Simulation summary

Task: estimate the SOGGA result for trigonal Nb1 Ta1 W4 (space group P$\bar{3}$m1).
Answer: calculated energy band gap 0.00 eV

Q: What does optPBE-vdW give for a (10$\bar{1}$0)-oriented surface of hexagonal RbNiBr$_3$ (rubidium nickel tribromide) (space group P6$_3$/mmc) (12.5 Å thick layer) (remark: not the ground state)?
A: The magnetic moment is 0.40 μB/atom.

Q: What does HISS give for the (100) tetragonal Al1 Zn1 surface (space group P4/nmm) (12.7 Å thick layer)?
A: The density of states within about 0.2 eV of the Fermi energy is 0.288 states/eV per atom.

Task: estimate the r²SCAN result for phosphorus at the gallium position in chalcopyrite copper gallium sulfide (1 of 8 replaced).
Answer: lattice parameter along the a axis 5.309 Å, c 10.60 Å, average distance from the dopant site to its 4 nearest neighbors 2.385 Å and relative change in volume per atom 0.424 %

Task: estimate the r2SCAN+SOC result for Ti2Mo3 (space group R-3m).
Answer: E$_{form}$ -0.15 eV atom⁻¹

Q: What does r2SCAN+D3(BJ) give for a neutral copper-on-silicon antisite (next to 6 Cu and 3 Mg) in trigonal Cu1 Mg1 Si1 (space group P31m) (cell size N$_{atoms}$ = 27)?
A: The density of states within about 0.4 eV of the Fermi energy is 0.343 states/eV per atom.

Q: What does r2SCAN+D4 give for a neutral N vacancy (site 2 of 8) in GaAl4B3N8 (space group Cm) (32-atom cell)?
A: The calculated largest gap near E$_F$ is 1.247 eV and the calculated energy gap between occupied and unoccupied states is 0.789 eV.

Task: estimate the SevenNet-l3i5 (machine-learned potential) result for the (100) tetragonal Hf1 Sb2 Sc1 Ti2 surface (space group I4mm) (9.9 Å thick layer).
Answer: surface energy per unit area 1.21 J/m2

Q: What does r²SCAN give for a neutral molybdenum monovacancy in rhombohedral Al1 Cu1 Mo2 Ru4 (space group R$\bar{3}$m) (cell size N$_{atoms}$ = 32)?
A: The average outward breathing displacement of the defect's nearest neighbours is -0.016 Å and the maximum displacement of a host atom from its unrelaxed position is 0.096 Å.

Q: What does HISS give for the (100) barite-type potassium fluoroborate surface (8.6 Å thick layer)?
A: The EA is 0.58 eV.

Task: estimate the r²SCAN result for a neutral nitrogen monovacancy (2-fold site) in tetragonal C4 La1 N8 Rb1 Si1 (space group I$\bar{4}$) (cell size N$_{atoms}$ = 30).
Answer: total spin moment m$_s$ of the cell 1 μ_B and max. atomic spin moment m$_s$ 0.195 μ_B

Task: estimate the PBEsol result for the (11-20) surface of NiAuSnBi (space group P3m1) (8.4 Å film).
Answer: density of states within about 0.2 eV of the Fermi energy 0.644 states/eV per atom

Task: estimate the LDA result for gold at the niobium position in AlB2-type niobium diboride (1 of 8 replaced) (remark: doubtful: it includes the strain energy of another functional's geometry).
Answer: energy of substitution 5.91 eV

Q: What does PBEsol give for monoclinic AgBO$_2$ (silver metaborate) (space group C2/c)?
A: The electron effective mass is 0.71 m₀.

Task: estimate the r²SCAN result for the (100) monoclinic Fe2 Ir1 surface (space group C2/m) (12.5 Å thick layer).
Answer: ⟨d$_{NN}$⟩ 2.498 Å, film thickness t from the outermost nuclear positions 11.66 Å and minimum atomic pair distance r$_{min}$ 2.413 Å

Q: What does HSE06 give for the (311) Cu3Au-type TiPt$_3$ surface (5.9 Å thick layer)?
A: The density of states within about 0.2 eV of the Fermi energy is 0.524 states/eV per atom.